Computed values

Compound, Case, Functional, Remark, Calculated gap of the thin slab with its surface states (before the step) [eV], "Highest occupied level of the slab (before the step, relative to vacuum) [eV]", "Lowest unoccupied level of the slab (before the step, relative to vacuum) [eV]", Calculated gap of the thin slab with its surface states (at the transition state) [eV], Calculated gap of the thin slab with its surface states (with the products adsorbed) [eV]
"Si(100)-(2×1), with one Br on each dimer atom", "etch step (*Si)2(*SiBr)SiBr + HCl(g) → (*Si)2SiBrCl + *SiHBr (HCl breaking the Si-Si dimer bond), 1.18 nm² cell", HSE06-D3(BJ)//r2SCAN+rVV10, "its k-points omit Γ, so the gap may be too wide", 1.93, -6.26, -4.33, 1.98, 1.97